First-principles data

Q: What does HSE give for Re on a lattice site (Re<sub>Si</sub>) in Si (elemental silicon) (charge +1, spin 1, about Td symmetry, nucleus: Si with 4 Si at 2.35 to 2.36 Å, 4.54 Å from the atom with the most spin, mean of 12 alike) (remark: a mean over unlike nuclei or directions; the isotropic part lacks core polarization)?
A: The ²⁹Si A-tensor principal component of least magnitude is 0.52 MHz, the median-magnitude eigenvalue of A(²⁹Si) is 1.06 MHz and the largest-magnitude principal component of A(²⁹Si) is 1.13 MHz.

Q: What does HSE give for B on Si's site next to interstitial Cu in alpha-quartz SiO2 [P3221] (charge +1, spin 1/2, about C1 symmetry, nucleus: Si with 4 O at 1.60 to 1.66 Å, 3.4 Å from the atom with the most spin) (remark: the isotropic part lacks core polarization)?
A: The ²⁹Si A-tensor principal component of least magnitude is -4.42 MHz, the median-magnitude eigenvalue of A(²⁹Si) is -4.78 MHz and the largest-magnitude principal component of A(²⁹Si) is -7.41 MHz.

Task: estimate the HSE result for an O–vacancy defect pair (O<sub>N</sub>–V<sub>N</sub>) in sinoite (disilicon dinitride oxide) (charge -1, spin 1/2, about C1 symmetry, nucleus: Si with 1 O at 1.64 Å and 3 N at 1.69 to 1.75 Å, 3.31 Å from the atom with the most spin) (remark: the isotropic part lacks core polarization).
Answer: ²⁹Si A-tensor principal component of least magnitude -56.3 MHz, median-magnitude eigenvalue of A(²⁹Si) -56.5 MHz and largest-magnitude principal component of A(²⁹Si) -66.4 MHz

Q: What does HSE give for a vacancy–F defect pair (V<sub>Ge</sub>–F<sub>i</sub>) in zinc-blende Si<sub>0.5</sub>Ge<sub>0.5</sub> [F-43m] (an ordered alloy, charge -1, spin 1, about Cs symmetry, nucleus: Si with 1 F at 1.63 Å and 3 Si at 2.34 Å, part of the defect, 4.12 Å from the atom with the most spin) (remark: the isotropic part lacks core polarization)?
A: The ²⁹Si A-tensor principal component of least magnitude is 0.02 MHz, the median-magnitude eigenvalue of A(²⁹Si) is -0.65 MHz and the largest-magnitude principal component of A(²⁹Si) is -0.67 MHz.

Q: What does HSE give for a vacancy–H defect pair (V<sub>C</sub>–H<sub>i</sub>) in 3C-carborundum [F-43m] (3C polytype, charge 0, spin 1/2, about C2v symmetry, nucleus: Si with 4 C at 1.89 Å, 3.01 Å from the atom with the most spin, mean of 2 alike) (remark: the isotropic part lacks core polarization)?
A: The ²⁹Si A-tensor principal component of least magnitude is -18.9 MHz, the median-magnitude eigenvalue of A(²⁹Si) is -19.6 MHz and the largest-magnitude principal component of A(²⁹Si) is -25.8 MHz.

Q: What does HSE give for a vacancy–O defect pair (V<sub>Si</sub>–O<sub>i</sub>) in beta-trisilicon tetranitride (charge -3, spin 1/2, about Cs symmetry, nucleus: Si with 4 N at 1.72 to 1.75 Å, 2.47 Å from the atom with the most spin, mean of 2 alike) (remark: the isotropic part lacks core polarization)?
A: The ²⁹Si A-tensor principal component of least magnitude is -0.34 MHz, the median-magnitude eigenvalue of A(²⁹Si) is 1.28 MHz and the largest-magnitude principal component of A(²⁹Si) is -7.88 MHz.